Simulation summary

## Ge₄Te₃Se [No. 13]
r²SCAN+rVV10 results
remark: has imaginary modes
min. phonon freq. (imag. as negative): -96 cm^-1
maximum phonon wavenumber: 191 cm^-1

## Y₂Zr₂O₅S₂ [No. 139]
r2SCAN results
remark: has imaginary modes
min. phonon freq. (imag. as negative): -57 cm^-1
maximum phonon wavenumber: 941 cm^-1
highest Γ-point LO phonon wavenumber: 941 cm^-1

## AlNbVO6 [P42nm]
r²SCAN+U results
remark: has imaginary modes
min. phonon freq. (imag. as negative): -136 cm^-1
maximum phonon wavenumber: 849 cm^-1

## Ca6SbAs3 [Cmc21]
r²SCAN+rVV10 results
remark: has imaginary modes
min. phonon freq. (imag. as negative): -58 cm^-1
maximum phonon wavenumber: 261 cm^-1
highest Γ-point LO phonon wavenumber: 260 cm^-1